formula	space group	functional	remark	bulk over shear modulus	longitudinal sound speed [km/s]	transverse sound speed [km/s]	mean sound speed [km/s]	Debye temperature [K]	minimum lattice thermal conductivity [W/(m K)]
Ti5Ge2As2	Cmce	DFT-r2SCAN	metallic, and in good metals electrons carry most of the heat	2.15	6.06	3.25	3.63	427	1.1
Sr4InGe3	Pmm2	DFT-r2SCAN	metallic, and in good metals electrons carry most of the heat	1.34	4.10	2.51	2.77	263	0.52
MgHfPt2Sb2	I-42d	DFT-r2SCAN	-	2.17	4.27	2.28	2.55	274	0.64
C7H8MnO7	P3_221	r2SCAN+rVV10	-	2.98	5.19	2.50	2.81	376	1.1